Simulation summary

Zr3SSe4Te (P3m1), I substituting for S, 1 in 4 by HISS => DOS near E_F (about ±0.4 eV) 0.200 states/eV per atom
Al3CuNi2 (P2_1/m, no. 11) by DFT-r2SCAN => DOS near E_F (about ±0.4 eV) 0.284 states/eV per atom